Calculated properties

At the r²SCAN level, an As atom occupying a Si lattice site (next to 5 Si, 1 Ta and 4 W) in orthorhombic tantalum tungsten silicide (TaW3Si8) [Fmmm, #69] (1 in 16) shows a density of states within about 0.4 eV of the Fermi level of 0.185 states/eV per atom. At the r²SCAN level, neutral antisite Ti on the W sublattice (next to 4 Nb, 6 Si and 2 W) in orthorhombic titanium tungsten niobium silicide (TiW2NbSi4) [Pmm2, #25] (32-atom cell, from the pure elements) shows a defect formation energy of -1.4 eV. At the PBE+D3(BJ) level, a neutral missing Cu atom (site 1 of 2) in kesterite copper zinc tin selenide (32-atom cell) shows a theoretical gap between filled and empty levels of 0.000 eV. At the PBE+D3(BJ) level, a neutral missing S atom in demicheleite-(Cl) (bismuth sulfide chloride) (24-atom cell) shows a mean outward shift of the defect site's first shell of neighbours of -0.213 Å and a largest shift of a host atom of 0.493 Å.